First-principles data

formula & system & functional & remark & quadrupole coupling C_Q of ¹⁷O [MHz] & field-gradient asymmetry η \\
\hline
amorphous InGaZnO4 & O atom (bonded to 2 Ga and 1 Zn; to 2 Ga and 2 Zn without the defect; 2.24 Å from the defect) at an O vacancy (charge +2; the missing O was bonded to 2 Ga and 1 Zn; nearest metals Zn at 1.8 Å, Ga at 2.2 Å, Ga at 2.3 Å, Zn at 2.9 Å and Zn at 3.4 Å) & DFT (r2SCAN) & such values missed their lab check; a learned potential made the glass & 5.30 & 0.15 \\